{"compound": "trigonal TiW2S2Se4", "space_group": "P3m1", "method": "r2SCAN+D3(BJ)", "density of states within about 0.2 eV of the Fermi level [states/eV per atom]": 0.269}
{"compound": "cubic SnCl2", "space_group": "Fm-3m", "method": "DFT-LDA", "energy relative to the Pnma structure [meV/atom]": 42.70}
{"compound": "rhombohedral Hf5In2N3", "space_group": "R-3m", "method": "r2SCAN meta-GGA", "density [g/cm³]": 12.34, "mean distance to the nearest neighbour [Å]": 2.417, "lattice constant a [Å]": 3.213, "lattice constant c [Å]": 52.58, "mean distance from the In site to its 12 nearest neighbours [Å]": 3.144}
{"compound": "SnGeTe3", "space_group": "P-31m", "system": "-3% biaxial strain in the (0001) plane", "method": "LDA+SOC", "density of states within about 0.2 eV of the Fermi level [states/eV per atom]": 0.342}
{"compound": "VHf3S4Te4", "space_group": "P3m1", "method": "rVV10", "volume [Å³/atom]": 26.2}
{"compound": "orthorhombic Sr2BiTaO6", "space_group": "Amm2", "method": "DFT (PBEsol)", "formation energy [eV/atom]": -2.49}
{"compound": "monoclinic Hf3TaS2Te5Se", "space_group": "Pm", "method": "MS-B86bl", "theoretical band gap [eV]": 0.00}
{"compound": "trigonal Co2PtNi3", "space_group": "P3m1", "system": "-3.6% biaxial (0001) strain at constant perpendicular cell length", "method": "EAM (force field)", "energy relative to the unstrained cell [meV/atom]": 44.84, "mean in-plane stress, positive in tension [GPa]": -18.93}